formula & system & theory & result \\
\hline
first transition state in the aqueous cleavage of the Si-Si bond of Si(OH)3-Si(OH)3 (a cluster model of silicon) by HF2⁻ & 3 further explicit waters, etchant at 1 mol/L, associative path; at this point: Si-F forms & B3LYP-D4/C-PCM & r(Si–Si_leaving) 2.342 Å; magnitude of the imaginary frequency ν‡ 113 cm^-1; bond-forming Si–F distance 2.314 Å; forming bond–leaving group bond angle 81 ° \\
the second transition state in the aqueous oxidation of the Si-Si bond of Si(OH)3-SiH2SiH3 (a cluster model of silicon) by HO2⁻ & 3 further explicit waters, etchant at 1 mol/L, multistep oxidation; at this point: Si-O forms, Si-Si breaks, O-O breaks and H transfer & B3LYP-D4/C-PCM & r(Si–Si_leaving) 2.461 Å; magnitude of the imaginary frequency ν‡ 432 cm^-1 \\
second transition state in the aqueous cleavage of the Si-Si bond of Si(OH)F-Si on an edge of a ten-atom cage cut from silicon and capped with H, as on a (100) face (a cluster model of silicon) by acid hydrolysis with H3O⁺ & 3 further explicit waters, etchant at 1 mol/L, associative path; at this point: H transfer & B3LYP-D4/C-PCM & r(Si–Si_leaving) 2.449 Å; magnitude of the imaginary frequency ν‡ 295 cm^-1 \\
the fourth transition state in the aqueous cleavage of the Si-Si bond of SiF2-Si on an edge of a ten-atom cage cut from silicon and capped with H, as on a (100) face (a cluster model of silicon) by acid hydrolysis with H3O⁺ & 3 further explicit waters, etchant at 1 mol/L, associative path; at this point: H transfer & B3LYP-D4/C-PCM & r(Si–Si_leaving) 4.447 Å; magnitude of the imaginary frequency ν‡ 280 cm^-1 \\
second transition state in the aqueous cleavage of the Si-Si bond of SiH(SiH3)(OH)-SiH3 (a cluster model of silicon) by HF with H3O⁺ & 3 further explicit waters, etchant at 1 mol/L, its parts already together, associative path; at this point: H transfer & B3LYP-D4/C-PCM & r(Si–Si_leaving) 2.349 Å; magnitude of the imaginary frequency ν‡ 472 cm^-1 \\
the second intermediate in the aqueous cleavage of the Si-Si bond of SiH2(OH)-SiH3 (a cluster model of silicon) by water (helped by NH3) & 3 further explicit waters, etchant at 1 mol/L, associative path; at this point: with the bond broken and a new group on the center & B3LYP-D4/C-PCM & r(Si–Si_leaving) 4.172 Å \\
the first transition state in the aqueous cleavage of the Si-Si bond of SiH2(SiH3)-SiH3 (a cluster model of silicon) by HF & 6 further explicit waters, etchant at 1 mol/L, associative path; at this point: Si-F forms and 2 H transfers & B3LYP-D4/C-PCM & r(Si–Si_leaving) 2.402 Å; magnitude of the imaginary frequency ν‡ 100 cm^-1; bond-forming Si–F distance 2.155 Å; forming bond–leaving group bond angle 180 ° \\
second transition state for aqueous NH2O⁻ cleaving the Si-Si bond of the Si model cluster Si(SiH3)2F-SiH3 & 3 further explicit waters, etchant at 1 mol/L, associative path; at this point: Si-O forms & B3LYP-D4/C-PCM & r(Si–Si_leaving) 2.418 Å; magnitude of the imaginary frequency ν‡ 43 cm^-1; bond-forming Si–O distance 2.252 Å; forming bond–leaving group bond angle 85 ° \\
the second intermediate in the aqueous cleavage of the Si-Si bond of SiH(OSiH3)2-SiH3 (a cluster model of silicon's native oxide) by water (helped by NH3) & 3 further explicit waters, etchant at 1 mol/L, associative path; at this point: with the bond broken and a new group on the center & B3LYP-D4/C-PCM & r(Si–Si_leaving) 4.171 Å \\
the gas-phase oxidative addition Ir(hfac)(CO)2 + Si2H6 → Ir(SiH3)2(hfac)(CO)2 & hfac: hexafluoroacetylacetonate & ωB97X-D3(BJ) & Si–Si distance of the broken bond in the product 3.15 Å; residual Mayer bond order of the cleaved Si-Si bond in the product 0.13; Ir-Si distance of the shorter new bond in the product 2.36 Å; MBO(Ir-Si), shorter new bond, product 0.90; product Ir-Si bond length, longer new bond 2.40 Å; MBO of the longer newly formed Ir–Si bond in the product 0.79 \\
the first intermediate in the aqueous cleavage of the Si-Si bond of SiH2(SiH3)-SiH3 (a cluster model of silicon) by OH⁻ & 4 further explicit waters, etchant at 1 mol/L, associative path; at this point: adduct & B3LYP-D4/C-PCM & r(Si–Si_leaving) 2.348 Å; d(Si–O) of the new bond 1.916 Å; angle subtended at the central atom by the added group and the leaving group 95 ° \\
second transition state for aqueous HF2⁻ cleaving the Si-Si bond of the Si model cluster Si(SiH3)F2-SiH3 & 2 further explicit waters, etchant at 1 mol/L, associative path; at this point: Si-Si breaks & B3LYP-D4/C-PCM & r(Si–Si_leaving) 3.195 Å; magnitude of the imaginary frequency ν‡ 68 cm^-1 \\
first intermediate in the aqueous cleavage of the Si-Si bond of SiH2F-SiH3 (a cluster model of silicon) by HF2⁻ with NH4⁺ & 3 further explicit waters, etchant at 1 mol/L, its parts already together, associative path; at this point: adduct & B3LYP-D4/C-PCM & r(Si–Si_leaving) 2.349 Å \\
SiH2I2 + SiH2Cl2 → SiH2ISiHCl2 + HI (silylation, gas phase) & - & ωB97X-D3(BJ) & Si-Si distance (new bond in the first product) 2.32 Å; Si-Si Mayer bond order (new bond in the first product) 0.92; first-product Hirshfeld net charge on the reaction-site Si 0.19 e; length of the newly formed H–I bond in the second product 1.61 Å; Mayer bond order (MBO) of the newly formed H–I bond in the second product 0.99 \\
transition state in the aqueous cleavage of the Si-Si bond of SiH3-SiH3 (a cluster model of silicon) by water & 2 further explicit waters, in pure water, direct path with no adduct; at this point: Si-O forms, Si-Si breaks and H transfer & B3LYP-D4/C-PCM & r(Si–Si_leaving) 2.935 Å; magnitude of the imaginary frequency ν‡ 149 cm^-1; bond-forming Si–O distance 1.707 Å; forming bond–leaving group bond angle 84 ° \\
second transition state in the aqueous oxidation of the Si-Si bond of Si(OH)3-Si(SiH3)(GeH3)2 (a cluster model of SiGe) by HO2⁻ & 3 further explicit waters, etchant at 1 mol/L, multistep oxidation; at this point: Si-O forms, Si-Si breaks, O-O breaks and H transfer & B3LYP-D4/C-PCM & r(Si–Si_leaving) 2.480 Å; magnitude of the imaginary frequency ν‡ 445 cm^-1 \\
intermediate in the aqueous oxidation of the Si-Si bond of SiHF-Si on an edge of a ten-atom cage cut from silicon and capped with H, as on a (100) face (a cluster model of silicon) by H2SO5 & 3 further explicit waters, etchant at 1 mol/L, its parts already together, multistep oxidation; at this point: adduct & B3LYP-D4/C-PCM & r(Si–Si_leaving) 2.355 Å; d(Si–O) of the new bond 1.833 Å; angle subtended at the central atom by the added group and the leaving group 95 ° \\
second intermediate of Si-Si bond cleavage by F⁻ in water, computed on the SiH(SiH3)2-SiH3 cluster model of silicon & 4 further explicit waters, etchant at 1 mol/L, associative path; at this point: with the bond broken and a new group on the center & B3LYP-D4/C-PCM & r(Si–Si_leaving) 3.486 Å; d(Si–F) of the new bond 1.686 Å; angle subtended at the central atom by the added group and the leaving group 162 ° \\
second intermediate in the aqueous oxidation of the Si-Si bond of Si(SiH3)F2-SiH3 (a cluster model of silicon) by HO2⁻ & 6 further explicit waters, etchant at 1 mol/L, multistep oxidation; at this point: adduct & B3LYP-D4/C-PCM & r(Si–Si_leaving) 2.365 Å; d(Si–O) of the new bond 1.808 Å; angle subtended at the central atom by the added group and the leaving group 87 ° \\
the fifth transition state in the aqueous oxidation of the Si-Si bond of SiF3-SiF3 (a cluster model of silicon) by peracetic acid & 3 further explicit waters, etchant at 1 mol/L, multistep oxidation; at this point: 2 Si-O bonds form, Si-Si breaks and O-O breaks & B3LYP-D4/C-PCM & r(Si–Si_leaving) 2.451 Å; magnitude of the imaginary frequency ν‡ 344 cm^-1; bond-forming Si–O distance 2.424 Å; forming bond–leaving group bond angle 41 ° \\
first transition state in the aqueous cleavage of the Si-Si bond of SiH(SiH3)(OH)-SiH3 (a cluster model of silicon) by HF with H3O⁺ & 3 further explicit waters, etchant at 1 mol/L, its parts already together, associative path; at this point: Si-F forms and H transfer & B3LYP-D4/C-PCM & r(Si–Si_leaving) 2.420 Å; magnitude of the imaginary frequency ν‡ 145 cm^-1; bond-forming Si–F distance 2.008 Å; forming bond–leaving group bond angle 177 ° \\
first intermediate in the aqueous cleavage of the Si-Si bond of SiF2-Si on an edge of a ten-atom cage cut from silicon and capped with H, as on a (100) face (a cluster model of silicon) by NH2O⁻ & 3 further explicit waters, etchant at 1 mol/L, associative path; at this point: adduct & B3LYP-D4/C-PCM & r(Si–Si_leaving) 2.362 Å; d(Si–O) of the new bond 1.724 Å; angle subtended at the central atom by the added group and the leaving group 123 ° \\
TS2 for aqueous F⁻ cleavage of the Si-Si bond of Si(OH)3-SiH(SiH3)2 (silicon cluster model) & 3 further explicit waters, etchant at 1 mol/L, associative path; at this point: Si-Si breaks & B3LYP-D4/C-PCM & r(Si–Si_leaving) 2.781 Å; magnitude of the imaginary frequency ν‡ 76 cm^-1 \\
first transition state in the aqueous oxidation of the Si-Si bond of SiH(NH2)2-SiH3 (a cluster model of silicon-rich nitride) by peracetic acid & 3 further explicit waters, etchant at 1 mol/L, multistep oxidation; at this point: Si-O forms & B3LYP-D4/C-PCM & r(Si–Si_leaving) 2.347 Å; magnitude of the imaginary frequency ν‡ 85 cm^-1; bond-forming Si–O distance 2.356 Å; forming bond–leaving group bond angle 84 ° \\